Calculated properties

Calculations on triclinic BiNbF<sub>10</sub> in P-1 with r²SCAN+rVV10 (remark: without LO-TO splitting) yield a top zone-centre optical mode of 755 1/cm.

Calculations on orthorhombic AgCrSnS<sub>4</sub> in Imma with r2SCAN (remark: without LO-TO splitting) yield a top zone-centre optical mode of 366 1/cm.